1. Ti2Ir2BiSb in P-4m2: optB88-vdW (remark: without LO-TO splitting) highest-frequency Γ mode without LO–TO splitting 250 1/cm
2. CdCN2 in I-42d, -0.75% biaxial strain in the (100) plane: PET-OMAD-S+D3(BJ) (machine-learned potential) softest optical mode frequency at q = 0 (negative if unstable) 20.36 1/cm
3. Rb2PoBr6 in No. 87: optB86b-vdW average volume per atom 35.3 Å³/atom
4. B3AlP3As in No. 38, at 4.5 GPa: MACE-MPA-0 (machine-learned potential) average volume per atom 13.6 Å³/atom
5. TaGaAs in No. 129: r2SCAN+SOC electronic DOS in a window of about ±0.2 eV centered on the Fermi energy 0.351 states/eV per atom
6. AgBS2 in No. 15, -1% biaxial strain in the (001) plane: PBEsol+D3(BJ) calculated energy gap 1.47 eV
7. V2TaSi2 in P4/mbm: r2SCAN formation energy -0.53 eV/atom
8. CsRb2NbSe3Te in No. 8, +3% uniaxial strain along [010], other dimensions held: r2SCAN ΔE vs. the undeformed cell 2.316 meV/atom, stress along the uniaxial loading direction (positive for tension) 0.587 GPa
9. Mg2CdHgS3Se in Pm: r2SCAN (remark: without LO-TO splitting) highest-frequency Γ mode without LO–TO splitting 344 1/cm
10. NiAg3In2 in No. 6, on the lattice of AuAg3In2: r2SCAN average nearest-neighbor distance ⟨dNN⟩ 2.763 Å, mean distance between the nickel site and the 12 closest atoms 2.930 Å
11. ZnZr3N4 in No. 139, on the lattice of MgZr3N4: r2SCAN+D3(BJ)+SOC electronic DOS in a window of about ±0.2 eV centered on the Fermi energy 0.229 states/eV per atom
12. InGa2BP4 in No. 6, on the lattice of InGa2BAs4: revTPSS calculated smallest valence-to-conduction band gap at the same k-point 0.343 eV